Simulation summary

According to DFT-PBE, AlGaF6 (No. 148) (+2.25% (0001) biaxial strain, out-of-plane dimension fixed) has a calculated band gap of 5.53 eV.

At the PBE+D3(BJ) level, BiSbS3 (No. 8) shows a hole mass (harmonic mean over directions) of 0.781 m_e.